{"compound": "Ga₂PAs", "space_group": "Pmn2₁", "method": "PET-OMat-S (machine-learned potential)", "E_form [eV/atom]": -0.37}
{"compound": "KPtS₆I", "space_group": "P3̄1c", "method": "PBE", "remark": "doubtful: it includes the strain energy of another functional's geometry", "E_form [eV/atom]": 0.10}
{"compound": "MgHgZnTe₃", "space_group": "P3m1", "system": "P3m1 order with 50% unlike pairs", "method": "SevenNet-0 (machine-learned potential)", "E_form [eV/atom]": -0.51}
{"compound": "NaAgH2O2", "space_group": "Pm", "method": "MACE-MPA-0 (machine-learned potential)", "remark": "doubtful: it relaxed to a cell whose proportions differ from the given one's by over 8%", "E_form [eV/atom]": -0.99}
{"compound": "MnSeO4", "space_group": "Pnma", "method": "PBE+U", "E_form [eV/atom]": -1.52}
{"compound": "Ba₃HfTi₂O₉", "space_group": "Pmm2", "method": "PBE", "E_form [eV/atom]": -3.22}
{"compound": "Rh₃Pb₂S₂", "space_group": "R3̄m", "method": "PBE", "remark": "doubtful: it includes the strain energy of another functional's geometry", "E_form [eV/atom]": -0.33}
{"compound": "SiC", "space_group": "Cm", "experimental value": "SiC (3C, F-43m): formation enthalpy = -62.7 kJ/mol (298 K)", "method": "r2SCAN", "remark": "doubtful: it includes the strain energy of another functional's geometry", "E_form [eV/atom]": 0.53}
{"compound": "Nb₃MoN₄", "space_group": "Pm3̄m", "method": "revPBE", "remark": "doubtful: it includes the strain energy of another functional's geometry", "E_form [eV/atom]": -0.62}
{"compound": "In₃GaAlAs₅", "space_group": "Cm", "method": "PBEsol", "remark": "doubtful: it includes the strain energy of another functional's geometry", "E_form [eV/atom]": -0.25}
{"compound": "MgLa₂GeO₆", "space_group": "P4/mmm", "method": "SevenNet-l3i5 (machine-learned potential)", "E_form [eV/atom]": -2.73}
{"compound": "CaZnO₂", "space_group": "I4₁/amd", "method": "PBE+D3(BJ)", "E_form [eV/atom]": -2.23}
{"compound": "Ca₃Ag₃AsP₂", "space_group": "P6̄2m", "system": "P-62m order with 44% unlike pairs", "method": "r2SCAN+D3(BJ)-ATM", "E_form [eV/atom]": -0.90}
{"compound": "SnSi₄Ge₅", "space_group": "R3m", "method": "MACE-MPA-0 (machine-learned potential)", "E_form [eV/atom]": 0.05}
{"compound": "PbHgSeTe", "space_group": "R3m", "method": "PET-OMat-S (machine-learned potential)", "E_form [eV/atom]": -0.23}
{"compound": "SrYCo4O7", "space_group": "C2", "method": "PBE+U", "E_form [eV/atom]": -2.10}